Computed values

CoCu4Ni5 (P4/mmm) | PET-OMat-S (machine-learned potential) | formation energy: 0.03 eV/atom
Mg2Ni9Sc (R-3m), +1% biaxial strain in the (0001) plane | r2SCAN meta-GGA | εzz (z normal to the (0001) plane): -0.632 %